{"compound": "Ag2Cu3Se4", "space_group": "P-43m", "system": "-0.8% biaxial strain in the (001) plane", "method": "DFT-PBEsol", "energy relative to the unstrained structure [meV atom⁻¹]": 0.381, "mean biaxial stress (tension positive) [GPa]": -0.340}
{"compound": "AlGa2InO6", "space_group": "Cm, #8", "system": "under biaxial strain of +2% in the (010) plane, other dimensions fixed", "method": "DFT-PBE", "energy relative to the unstrained structure [meV atom⁻¹]": 8.806, "mean biaxial stress (tension positive) [GPa]": 6.167}
{"compound": "MnTiO3", "space_group": "R3c", "system": "+3% biaxial strain in the (0001) plane, other dimensions held", "method": "rigid-ion Morse (force field)", "energy relative to the unstrained structure [meV atom⁻¹]": 24.95, "mean biaxial stress (tension positive) [GPa]": 11.51}
{"compound": "ZrPtSe4", "space_group": "P2/m", "system": "+3% uniaxial strain along [100], other dimensions held", "method": "DFT (LDA)", "energy relative to the unstrained structure [meV atom⁻¹]": 2.459, "stress along the uniaxial loading direction (positive for tension) [GPa]": 1.111}
{"compound": "ZnHgSeTe", "space_group": "Pmm2", "system": "+1.5% biaxial strain in the (001) plane", "method": "DFT (LDA)", "energy relative to the unstrained structure [meV atom⁻¹]": 2.127, "mean biaxial stress (tension positive) [GPa]": 0.814}
{"compound": "Fe3RuSi4", "space_group": "R3, #146", "system": "under biaxial strain of +1% in the (0001) plane, other dimensions fixed", "method": "PET-OMat-S (machine-learned potential)", "energy relative to the unstrained structure [meV atom⁻¹]": 3.466, "mean biaxial stress (tension positive) [GPa]": 4.652}
{"compound": "Ba2Cu3O8Y", "space_group": "P4/mmm, #123", "system": "(100) in-plane biaxial strain of +1.5%", "method": "PET-OMat-S (machine-learned potential)", "energy relative to the unstrained structure [meV atom⁻¹]": 2.827, "mean biaxial stress (tension positive) [GPa]": 2.340}
{"compound": "FeMn", "space_group": "Pm-3m, #221", "system": "-3% [111] uniaxial strain", "method": "MACE-MPA-0 (machine-learned potential)", "energy relative to the unstrained structure [meV atom⁻¹]": 10.77, "stress along the uniaxial loading direction (positive for tension) [GPa]": -10.94}
{"compound": "LaNb2O8Y", "space_group": "C2, #5", "system": "under biaxial strain of +4.5% in the (010) plane, other dimensions fixed", "method": "MACE-MPA-0 (machine-learned potential)", "energy relative to the unstrained structure [meV atom⁻¹]": 47.12, "mean biaxial stress (tension positive) [GPa]": 10.50}
{"compound": "Co3ZnF8", "space_group": "P2/m", "system": "+3% uniaxial strain along [010]", "method": "PET-OMat-S (machine-learned potential)", "energy relative to the unstrained structure [meV atom⁻¹]": 3.847, "stress along the uniaxial loading direction (positive for tension) [GPa]": 3.360}
{"compound": "B1 NZr", "system": "(001) in-plane biaxial strain of +2.4%", "method": "PET-OMAD-S (machine-learned potential)", "energy relative to the unstrained structure [meV atom⁻¹]": 22.79, "mean biaxial stress (tension positive) [GPa]": 12.22}
{"compound": "As6Ga7Sb", "space_group": "I-4m2, #119", "system": "(001) in-plane biaxial strain of +1.6%", "method": "PET-OMat-S (machine-learned potential)", "energy relative to the unstrained structure [meV atom⁻¹]": 3.595, "mean biaxial stress (tension positive) [GPa]": 1.430}
{"compound": "O9Pb3TiZr2", "space_group": "Amm2, #38", "system": "(001) in-plane biaxial strain of -1%", "method": "DFT-PBE", "energy relative to the unstrained structure [meV atom⁻¹]": 2.479, "mean biaxial stress (tension positive) [GPa]": -2.656}
{"compound": "PdRuSi", "space_group": "P-62m, #189", "system": "under biaxial strain of +2% in the (0001) plane, other dimensions fixed", "method": "MACE-MPA-0 (machine-learned potential)", "energy relative to the unstrained structure [meV atom⁻¹]": 15.27, "mean biaxial stress (tension positive) [GPa]": 8.294}
{"compound": "CuPt-ordered In2PAs", "space_group": "R3m", "system": "+3% biaxial strain in the (10-10) plane", "method": "DFT (r2SCAN)", "energy relative to the unstrained structure [meV atom⁻¹]": 17.17, "mean biaxial stress (tension positive) [GPa]": 3.252}
{"compound": "Fe3Mn", "space_group": "C2/m, #12", "system": "+1.5% [001] uniaxial strain", "method": "PET-OMat-S (machine-learned potential)", "remark": "doubtful", "energy relative to the unstrained structure [meV atom⁻¹]": 0.770, "stress along the uniaxial loading direction (positive for tension) [GPa]": 1.432}
{"compound": "ordered Si0.5Ge0.5", "space_group": "P3m1, #156", "system": "(0001) in-plane biaxial strain of +1.2%", "method": "GFN1-xTB (tight binding)", "energy relative to the unstrained structure [meV atom⁻¹]": 3.238, "mean biaxial stress (tension positive) [GPa]": 1.839}
{"compound": "Ag6Se5Te", "space_group": "P3m1, #156", "system": "+1.5% [0001] uniaxial strain", "method": "PET-OMat-S (machine-learned potential)", "energy relative to the unstrained structure [meV atom⁻¹]": 1.179, "stress along the uniaxial loading direction (positive for tension) [GPa]": 0.930}
{"compound": "S2Sb2SnTe2", "system": "two-dimensional (2D) nanosheet, biaxially strained in plane by +4%", "method": "DFT-PBE", "energy relative to the unstrained structure [meV atom⁻¹]": 20.32, "mean in-plane 2D stress (positive = tensile) [N/m]": 3.631}
{"compound": "Y2TaNbO8", "space_group": "C2", "system": "+1.5% biaxial strain in the (010) plane", "method": "MACE-MPA-0 (machine-learned potential)", "energy relative to the unstrained structure [meV atom⁻¹]": 5.360, "mean biaxial stress (tension positive) [GPa]": 4.390}
{"compound": "Br3Cs2I3Sn2", "space_group": "Cmmm, #65", "system": "-1% [100] uniaxial strain", "method": "DFT-PBEsol", "energy relative to the unstrained structure [meV atom⁻¹]": 0.612, "stress along the uniaxial loading direction (positive for tension) [GPa]": -0.471}
{"compound": "Cd3TeS2", "space_group": "Cmc21", "system": "+3.6% uniaxial strain along [100]", "method": "Stillinger-Weber (force field)", "energy relative to the unstrained structure [meV atom⁻¹]": 8.791, "stress along the uniaxial loading direction (positive for tension) [GPa]": 2.804}
{"compound": "zinc-blende InSb", "space_group": "F-43m, #216", "system": "(111) in-plane biaxial strain of +2%", "method": "DFT-PBEsol", "energy relative to the unstrained structure [meV atom⁻¹]": 6.527, "mean biaxial stress (tension positive) [GPa]": 1.648}
{"compound": "Si2GeO6", "space_group": "C2", "system": "-1% biaxial strain in the (001) plane", "method": "DFT-PBEsol", "energy relative to the unstrained structure [meV atom⁻¹]": 0.846, "mean biaxial stress (tension positive) [GPa]": -0.792}